Cs8Rb2AgCu4Nb4AsTe20 (C2); r2SCAN+rVV10; ρ_calc 4.97 g/cm^3; E_hull (compound itself excluded from the hull) 37 meV/atom; cohesive energy 3.44 eV atom⁻¹
Rh7Ga2As3 (R-3m); r2SCAN+rVV10; ρ_calc 10.19 g/cm^3; E_hull (compound itself excluded from the hull) 101 meV/atom; cohesive energy 5.16 eV atom⁻¹; total DOS at the Fermi energy 0.35 per eV per atom
Y4Pt2N (P4/mmm); r2SCAN; magnetic moment 0.2 μB/atom
Al39HfN40 (Cm); r2SCAN (remark: the magnetic order is undecided); magnetic moment 0.0 μB/atom
Ti3CN (P3112); r2SCAN; formation energy per atom -1.3 eV atom⁻¹
CuMnO3 (P-1); r2SCAN+U; bulk modulus 177 GPa
InGaAs2 (Pna21), neutral In vacancy; r2SCAN+rVV10; change in net magnetic moment per vacancy 0.00 μ_B
Ni7Si (Fm-3m); r2SCAN; theoretical electronic band gap 0.0 eV
BaNb3O6 (P6322); r2SCAN; shear modulus G 66 GPa; E-modulus 169 GPa
ErScNi(112) slab (Pnma), spin-paired calculation; r2SCAN; surface energy σ 1.3 J/m^2
Bi2Ga4O9 (Pbam); r2SCANh; magnetic moment 0.0 μB/atom
NiRuSb6(301) slab (Pn-3), spin-paired calculation; r2SCAN; surface energy σ 0.9 J/m^2